DFT results

With r2SCAN+rVV10 with HSE06 band edges, we obtain for Sn on Bi's site in Bi2S6O21 (P-1) (site 2i at 0.09 0.09 0.27, in the growth that favours it most) (remark: further charges may be stable) a formation energy with the Fermi level at midgap of 0.89 eV.